Computed values

At the DFT-PBEsol level, hexagonal C$_2$PSeTi$_4$ (P$\bar{6}$m2) shows a single-crystal elastic constant C33 of 360.0 GPa, a single-crystal elastic constant C44 of 173.7 GPa, a Voigt-Reuss-Hill Poisson ratio ν$_{VRH}$ of 0.214, a v$_L$ (polycrystal) of 8.284 km/s, a transverse elastic wave velocity in the polycrystal of 4.995 km/s and a Debye temperature Θ$_D$ from the average sound velocity of 706.0 K.
According to DFT-HSE06, tetragonal Au$_2$Pd$_2$Zn (I4/mmm) has a single-crystal elastic constant C33 of 171.4 GPa, a single-crystal elastic constant C44 of 67.65 GPa, a Voigt-Reuss-Hill Poisson ratio ν$_{VRH}$ of 0.380, a v$_L$ (polycrystal) of 3.761 km/s, a transverse elastic wave velocity in the polycrystal of 1.654 km/s and a Debye temperature Θ$_D$ from the average sound velocity of 222.2 K.
At the DFT-PBEsol level, hexagonal C$_2$InSeZr$_4$ (P$\bar{6}$m2) shows a single-crystal elastic constant C33 of 261.3 GPa, a single-crystal elastic constant C44 of 102.3 GPa, a Voigt-Reuss-Hill Poisson ratio ν$_{VRH}$ of 0.214, a v$_L$ (polycrystal) of 6.248 km/s, a transverse elastic wave velocity in the polycrystal of 3.769 km/s and a Debye temperature Θ$_D$ from the average sound velocity of 482.9 K.
At the DFT-HSE06 level, tetragonal GeSbSc (P4/nmm) shows a single-crystal elastic constant C33 of 153.6 GPa, a single-crystal elastic constant C44 of 58.16 GPa, a Voigt-Reuss-Hill Poisson ratio ν$_{VRH}$ of 0.214, a v$_L$ (polycrystal) of 5.094 km/s, a transverse elastic wave velocity in the polycrystal of 3.074 km/s and a Debye temperature Θ$_D$ from the average sound velocity of 365.4 K.
At the rVV10 level, trigonal GeS$_5$SeSn$_2$ (P3m1) shows a single-crystal elastic constant C33 of 33.40 GPa, a single-crystal elastic constant C44 of 9.16 GPa and a Voigt-Reuss-Hill Poisson ratio ν$_{VRH}$ of 0.278.
At the DFT-PBEsol level, rhombohedral BrCaNSr (R3m) shows a single-crystal elastic constant C33 of 99.56 GPa, a single-crystal elastic constant C44 of 30.16 GPa, a Voigt-Reuss-Hill Poisson ratio ν$_{VRH}$ of 0.247, a v$_L$ (polycrystal) of 4.857 km/s, a transverse elastic wave velocity in the polycrystal of 2.813 km/s and a Debye temperature Θ$_D$ from the average sound velocity of 332.8 K.
According to DFT-PBEsol, trigonal Mo$_2$N$_4$TaW (P$\bar{3}$m1) has a single-crystal elastic constant C33 of 801.1 GPa, a single-crystal elastic constant C44 of 235.6 GPa, a Voigt-Reuss-Hill Poisson ratio ν$_{VRH}$ of 0.248, a v$_L$ (polycrystal) of 7.377 km/s, a transverse elastic wave velocity in the polycrystal of 4.271 km/s and a Debye temperature Θ$_D$ from the average sound velocity of 654.2 K.
According to DFT-PBEsol, Pt5Cu (P-62m) has a single-crystal elastic constant C33 of 374.3 GPa, a single-crystal elastic constant C44 of 44.63 GPa, a Drude plasma energy ħω_p averaged over directions of 5.091 eV, a free-carrier plasma energy in the ab plane of 5.416 eV, a Drude ħω_p (c-axis component) of 4.368 eV and an orientation-averaged ρλ product of 6.378 10⁻¹⁶ Ω m².
According to DFT-PBEsol, rhombohedral Bi$_2$CaHfO$_6$ (R3) has a single-crystal elastic constant C33 of 109.9 GPa, a single-crystal elastic constant C44 of 37.06 GPa, a Voigt-Reuss-Hill Poisson ratio ν$_{VRH}$ of 0.345, a v$_L$ (polycrystal) of 4.053 km/s, a transverse elastic wave velocity in the polycrystal of 1.972 km/s and a Debye temperature Θ$_D$ from the average sound velocity of 269.3 K.
At the DFT-HSE06 level, hexagonal GeNi$_2$Sb (P$\bar{6}$m2) shows a single-crystal elastic constant C33 of 175.5 GPa, a single-crystal elastic constant C44 of 89.32 GPa, a Voigt-Reuss-Hill Poisson ratio ν$_{VRH}$ of 0.319, a v$_L$ (polycrystal) of 5.032 km/s, a transverse elastic wave velocity in the polycrystal of 2.592 km/s and a Debye temperature Θ$_D$ from the average sound velocity of 347.8 K.
At the DFT-PBEsol level, tetragonal Cu$_3$IrPt$_2$ (P4/mmm) shows a single-crystal elastic constant C33 of 258.6 GPa, a single-crystal elastic constant C44 of 103.2 GPa, a Drude plasma energy ħω_p averaged over directions of 6.106 eV, a free-carrier plasma energy in the ab plane of 6.625 eV, a Drude ħω_p (c-axis component) of 4.908 eV and an orientation-averaged ρλ product of 6.316 10⁻¹⁶ Ω m².
According to DFT-PBEsol, rhombohedral GeO$_6$Y$_2$Zn (R$\bar{3}$) has a single-crystal elastic constant C33 of 204.8 GPa, a single-crystal elastic constant C44 of 38.51 GPa, a Voigt-Reuss-Hill Poisson ratio ν$_{VRH}$ of 0.348, a v$_L$ (polycrystal) of 5.788 km/s, a transverse elastic wave velocity in the polycrystal of 2.793 km/s and a Debye temperature Θ$_D$ from the average sound velocity of 418.8 K.